First-principles data

Q: What does r²SCAN with half a core hole give for an O atom (neighbours Ga at 1.88 Å (which has 4 O), Ga at 1.88 Å (4 O), Ga at 1.94 Å (4 O)) in amorphous In-Ga oxide (In:Ga = 1:5) (defect-free, quenched sample 5, 1 eV broadening, energy scale calibrated to ZnO's measured peak) (remark: such values missed their lab check; a learned potential made the glass)?
A: The oxygen K-edge photoabsorption onset (defined by σ reaching 0.25 Mb) is 532.97 eV, the normalized first moment of the O K-edge XAS spectrum over 528–548 eV is 539.39 eV, the energy of the 1st of 3 peaks in the oxygen K-edge X-ray absorption spectrum is 535.1 eV, the energy position of oxygen K-edge XANES peak 2 of 3 is 538.1 eV and the O K-edge XAS peak energy E$_{peak}$ (3rd of 3) is 543.2 eV.

Q: What does LAK with a full core hole on r²SCAN geometries give for an O atom (neighbours Ga at 1.87 Å (which has 4 O), Ga at 1.95 Å (6 O), In at 2.14 Å (5 O)) in a-InGaO (In:Ga = 1:2) (pristine, quenched model 7, 1 eV broadening, energies calibrated against the measured ZnO peak) (remark: such values missed their lab check; a learned potential made the glass)?
A: The oxygen K-edge photoabsorption onset (defined by σ reaching 0.25 Mb) is 532.04 eV, the normalized first moment of the O K-edge XAS spectrum over 528–548 eV is 538.68 eV, the energy of the 1st of 3 peaks in the oxygen K-edge X-ray absorption spectrum is 534.2 eV, the energy position of oxygen K-edge XANES peak 2 of 3 is 537.9 eV and the O K-edge XAS peak energy E$_{peak}$ (3rd of 3) is 543.0 eV.

Q: What does LAK with a full core hole on r²SCAN geometries give for an O atom (of a hydroxyl; neighbours Zn at 2.01 Å (which has 4 O), Zn at 2.03 Å (4 O), In at 2.19 Å (6 O); H at 1.004 Å; 1.0 Å from the defect) at interstitial H (charge +1; as a hydroxyl; nearest metals Zn at 2.4 Å, Zn at 2.4 Å, In at 2.6 Å, Zn at 2.7 Å and In at 2.9 Å) in melt-quenched amorphous InGaZnO$_4$ (quench rate 3 K/ps) (spectrum broadened by 1 eV, photon energies calibrated using the experimental ZnO peak) (remark: such values missed their lab check; a learned potential made the glass)?
A: The oxygen K-edge photoabsorption onset (defined by σ reaching 0.25 Mb) is 534.07 eV, the normalized first moment of the O K-edge XAS spectrum over 528–548 eV is 539.49 eV and the energy of the sole O K-edge XANES peak is 538.9 eV.

Task: estimate the LAK with a full core hole on r²SCAN geometries result for an O atom (neighbours Ga at 1.86 Å (which has 4 O), Ga at 1.89 Å (4 O), Zn at 1.97 Å (4 O)) in amorphous Ga-Zn oxide (Ga:Zn = 1:1) (defect-free, quenched sample 8, 1 eV broadening, energy scale calibrated to ZnO's measured peak) (remark: such values missed their lab check; a learned potential made the glass).
Answer: oxygen K-edge photoabsorption onset (defined by σ reaching 0.25 Mb) 532.58 eV, normalized first moment of the O K-edge XAS spectrum over 528–548 eV 538.39 eV, energy of the 1st of 4 peaks in the oxygen K-edge X-ray absorption spectrum 534.0 eV, energy position of oxygen K-edge XANES peak 2 of 4 536.2 eV, O K-edge XAS peak energy E$_{peak}$ (3rd of 4) 542.8 eV and O K-edge XAS peak position (4th of 4 peaks) 546.3 eV

Q: What does LAK with a full core hole on r²SCAN geometries give for an O atom (neighbours Ga at 1.82 Å (which has 4 O), Ga at 1.95 Å (4 O), Zn at 1.99 Å (4 O)) in amorphous Ga-Zn oxide (Ga:Zn = 5:1) (defect-free, quenched sample 6, 1 eV broadening, energy scale calibrated to ZnO's measured peak) (remark: such values missed their lab check; a learned potential made the glass)?
A: The oxygen K-edge photoabsorption onset (defined by σ reaching 0.25 Mb) is 532.20 eV, the normalized first moment of the O K-edge XAS spectrum over 528–548 eV is 538.72 eV, the energy of the 1st of 4 peaks in the oxygen K-edge X-ray absorption spectrum is 533.5 eV, the energy position of oxygen K-edge XANES peak 2 of 4 is 536.7 eV, the O K-edge XAS peak energy E$_{peak}$ (3rd of 4) is 539.5 eV and the O K-edge XAS peak position (4th of 4 peaks) is 546.6 eV.

Task: estimate the LAK with a full core hole on r²SCAN geometries result for an O atom (neighbours Ga at 1.80 Å (which has 4 O), Zn at 2.03 Å (4 O), Zn at 2.06 Å (5 O), Zn at 2.14 Å (4 O)) in a-GaZnO (Ga:Zn = 2:1) (pristine, quenched model 2, 1 eV broadening, energies calibrated against the measured ZnO peak) (remark: such values missed their lab check; a learned potential made the glass).
Answer: oxygen K-edge photoabsorption onset (defined by σ reaching 0.25 Mb) 531.78 eV, normalized first moment of the O K-edge XAS spectrum over 528–548 eV 538.46 eV, energy of the 1st of 3 peaks in the oxygen K-edge X-ray absorption spectrum 535.5 eV, energy position of oxygen K-edge XANES peak 2 of 3 537.8 eV and O K-edge XAS peak energy E$_{peak}$ (3rd of 3) 546.5 eV

Q: What does r²SCAN with half a core hole give for the mean spectrum of 8 random O atoms in a-In–Ga–Zn–O with cation ratio In:Ga:Zn = 1:4:1 (pristine, quenched model 5, 1 eV broadening, energies calibrated against the measured ZnO peak) (remark: such values missed their lab check; a learned potential made the glass)?
A: The oxygen K-edge photoabsorption onset (defined by σ reaching 0.25 Mb) is 532.38 eV, the normalized first moment of the O K-edge XAS spectrum over 528–548 eV is 538.95 eV and the energy of the sole O K-edge XANES peak is 535.8 eV.

Q: What does LAK with a full core hole on r²SCAN geometries give for an O atom (neighbours Ga at 1.85 Å (which has 4 O), In at 2.12 Å (5 O), In at 2.14 Å (7 O)) in amorphous In-Ga oxide (In:Ga = 3:1) (defect-free, quenched sample 5, 1 eV broadening, energy scale calibrated to ZnO's measured peak) (remark: such values missed their lab check; a learned potential made the glass)?
A: The oxygen K-edge photoabsorption onset (defined by σ reaching 0.25 Mb) is 531.89 eV, the normalized first moment of the O K-edge XAS spectrum over 528–548 eV is 538.56 eV, the energy of the 1st of 3 peaks in the oxygen K-edge X-ray absorption spectrum is 533.4 eV, the energy position of oxygen K-edge XANES peak 2 of 3 is 536.3 eV and the O K-edge XAS peak energy E$_{peak}$ (3rd of 3) is 540.4 eV.

Q: What does LAK with a full core hole on r²SCAN geometries give for an O atom (of a hydroxyl; neighbours In at 2.27 Å (which has 5 O), In at 2.39 Å (6 O), In at 2.43 Å (6 O); H at 0.976 Å; 0.98 Å from the defect) at interstitial H (charge +1; as a hydroxyl; nearest metals In at 2.4 Å, In at 2.5 Å, In at 2.6 Å, In at 2.8 Å and In at 3.3 Å) in a-InZnO (In:Zn = 5:1) (spectrum broadened by 1 eV, photon energies calibrated using the experimental ZnO peak) (remark: such values missed their lab check; a learned potential made the glass)?
A: The oxygen K-edge photoabsorption onset (defined by σ reaching 0.25 Mb) is 533.05 eV, the normalized first moment of the O K-edge XAS spectrum over 528–548 eV is 538.75 eV, the energy of the 1st of 2 peaks in the oxygen K-edge X-ray absorption spectrum is 535.7 eV and the energy position of oxygen K-edge XANES peak 2 of 2 is 539.0 eV.

Task: estimate the LAK with a full core hole on r²SCAN geometries result for an O atom (of a hydroxyl; neighbours In at 2.16 Å (which has 6 O), In at 2.22 Å (5 O), In at 2.46 Å (6 O); H at 0.970 Å; 0.97 Å from the defect) at interstitial H (charge +1; as a hydroxyl; nearest metals In at 2.5 Å, In at 2.6 Å, In at 2.6 Å, In at 2.8 Å and In at 3.1 Å) in a-In–Ga–Zn–O with cation ratio In:Ga:Zn = 10:1:1 (spectrum broadened by 1 eV, photon energies calibrated using the experimental ZnO peak) (remark: such values missed their lab check; a learned potential made the glass; includes a lasting rearrangement of the glass).
Answer: oxygen K-edge photoabsorption onset (defined by σ reaching 0.25 Mb) 533.21 eV, normalized first moment of the O K-edge XAS spectrum over 528–548 eV 539.25 eV, energy of the 1st of 3 peaks in the oxygen K-edge X-ray absorption spectrum 535.3 eV, energy position of oxygen K-edge XANES peak 2 of 3 540.1 eV and O K-edge XAS peak energy E$_{peak}$ (3rd of 3) 541.8 eV

Q: What does LAK with a full core hole on r²SCAN geometries give for an O atom (neighbours Zn at 1.91 Å (which has 4 O), Ga at 1.95 Å (5 O), Zn at 2.01 Å (4 O), Zn at 2.02 Å (5 O)) in amorphous Ga-Zn oxide (Ga:Zn = 1:2) (defect-free, quenched sample 4, 1 eV broadening, energy scale calibrated to ZnO's measured peak) (remark: such values missed their lab check; a learned potential made the glass)?
A: The oxygen K-edge photoabsorption onset (defined by σ reaching 0.25 Mb) is 532.57 eV, the normalized first moment of the O K-edge XAS spectrum over 528–548 eV is 539.02 eV, the energy of the 1st of 4 peaks in the oxygen K-edge X-ray absorption spectrum is 534.4 eV, the energy position of oxygen K-edge XANES peak 2 of 4 is 538.2 eV, the O K-edge XAS peak energy E$_{peak}$ (3rd of 4) is 541.1 eV and the O K-edge XAS peak position (4th of 4 peaks) is 544.4 eV.